{"formula": "glassy InGaZnO4", "case": "Zn atom (bonded to 4 O at 1.89 to 2.22 Å), defect-free, melt-quenched sample 8", "xc": "r²SCAN with semicore states", "remark": "such values missed their lab check; a learned potential made the glass", "C_Q (e²qQ/h) of ⁶⁷Zn [MHz]": 38.2}